Calculated properties

We ran HISS + one-dimensional multiphonon theory with HSE06 coupling on V_Hf in baddeleyite-type HfO₂ (spin-polarized, total moment 0 μB at charge state -2 and 1 μB at charge state -3, not the lowest-energy structure but a metastable one at charge state -2) (remark: one charge is never the lowest (negative U); a lower electronic state was found; the carrier changes its orbital on the way; one vibration describes it poorly; from an extrapolated curve; such values missed their lab check badly, and real capture can be far faster) and found that its electron-capture cross section of the -2 charge state at 300 K, direct multiphonon process is 8e-19 cm².
When Be_C in 4H-SiC (P6₃mc) (quasi-cubic (k) C site, total magnetic moment 0 μB for q = +2 and 1 μB for q = +1, metastable configuration for q = +1) is calculated with r2SCAN + one-dimensional multiphonon theory with HSE06 coupling (remark: it has rearranged away from the named sites; one charge is never the lowest (negative U); such values missed their lab check badly, and real capture can be far faster), the direct multiphonon hole capture cross-section at 300 K, charge state +1 is 3.4e-19 cm².
When Pb_Si in beta-Si₃N₄ (P6₃/m) (spin-polarized, total moment 0 μB at charge state 0 and 1 μB at charge state -1) is calculated with DD-r2SCAN + one-dimensional multiphonon theory with HSE06 coupling (remark: one charge is never the lowest (negative U); such values missed their lab check badly, and real capture can be far faster), the electron-capture cross section of the 0 charge state at 300 K, direct multiphonon process is 2e-20 cm².
When the (In_Si + Au_Si) complex in c-Si (spin-polarized, total moment 2 μB at charge state 0 and 1 μB at charge state -1) is calculated with HSE06 + one-dimensional multiphonon theory (remark: the spin is unsure; from an extrapolated curve; other routes probably dominate; such values missed their lab check badly, and real capture can be far faster), the electron-capture cross section of the 0 charge state at 300 K, direct multiphonon process is 7.2e-20 cm², the electron-capture cross section of the 0 charge state at 150 K, direct multiphonon process is 6e-22 cm², the electron-capture cross section of the 0 charge state at 450 K, direct multiphonon process is 6.8e-19 cm², the electron capture coefficient Cn at 300 K by direct multiphonon capture, initial charge state 0 is 1.5e-12 cm³/s and the Ea of the electron capture cross section around 300 K, defect initially in charge state 0 is 0.16 eV.